Computed values

Calculations on Fe3GaSi2 [P6/mmm] (+0.8% biaxial strain in the (0001) plane) with HSE03 yield a density of states within about 0.4 eV of the Fermi level of 0.312 states/eV per atom, a largest spin moment on one atom of 2.647 μB, an energy relative to the unstrained cell of 1.820 meV/atom and a mean in-plane stress, positive in tension of 2.394 GPa.
Calculations on tetragonal Ta8Cd [I4/mmm] with r2SCAN meta-GGA yield a volume of 18.2 Å³/atom.
With r2SCAN meta-GGA, we obtain for monoclinic ordered In0.5Al0.5BP2 [Pm] a mean distance from B to its 4 nearest neighbours of 2.114 Å.
Calculations on cubic ZrMoZn4 [F-43m] (+1% biaxial strain in the (111) plane) with HSE06 hybrid DFT yield a volume of 15.4 Å³/atom.
Calculations on CoPt2Ni [P4/mmm] with HISS yield a density of states within about 0.2 eV of the Fermi level of 0.399 states/eV per atom, a spin polarisation near the Fermi level of -53.07 % and a largest spin moment on one atom of 2.383 μB.
Calculations on hexagonal HfTiBS [P63mc] with rev-vdW-DF2 yield a volume of 14.5 Å³/atom.
With GGA-PBEsol, we obtain for tetragonal Pt4GaSi [P4/mmm] a density of states within about 0.2 eV of the Fermi level of 0.151 states/eV per atom, a shear modulus (Hill average) of 76.65 GPa, a Young's modulus (Hill average) of 205.6 GPa, an elastic constant C11 of 314.4 GPa, an elastic constant C12 of 194.6 GPa and an elastic constant C13 of 146.2 GPa.
With PET-OMAD-S (machine-learned potential), we obtain for tetragonal WRu [P4/nmm] a volume of 14.6 Å³/atom.